DFT results

Crystal & Symmetry & Theory & Remark & Energy of formation [eV/atom] \\
\hline
tetragonal ordered InAs$_{0.6}$Sb$_{0.4}$ & No. 119 & LDA & doubtful: it includes the strain energy of another functional's geometry & -0.13 \\